Calculated properties

Task: estimate the r2SCAN result for SrAlSbO5 [C2/c].
Answer: 44 component of the elastic stiffness tensor in Voigt notation 16.4 GPa, 55 component of the elastic stiffness tensor in Voigt notation 95.7 GPa, 66 component of the elastic stiffness tensor in Voigt notation 58.8 GPa, 15 component of the elastic stiffness tensor in Voigt notation 62.9 GPa, 25 component of the elastic stiffness tensor in Voigt notation 10.5 GPa and 35 component of the elastic stiffness tensor in Voigt notation -14.7 GPa